Formula	Space group	Case	measured	Method	Remark	Result
NbCo3	R-3m	-	NbCo3 (phase not stated): formation enthalpy -14.1 kcal/mol (298 K)	optB86b-vdW	doubtful: it includes the strain energy of another functional's geometry	enthalpy of formation -0.20 eV atom⁻¹
CuAgCr₂	P4/mmm, No. 123	-	-	r2SCAN meta-GGA	-	total magnetic moment per atom 0.00 μB/atom
Ge₃Se₄	C2/m, No. 12	biaxially strained by +0.8% in the (010) plane	-	DFT-LDA	-	DOS within ~0.2 eV of E_F 0.370 states/eV per atom
ordered LaAs₀.₈Sb₀.₂	I4/mmm, No. 139	-	-	r2SCAN meta-GGA	-	enthalpy of formation -1.77 eV atom⁻¹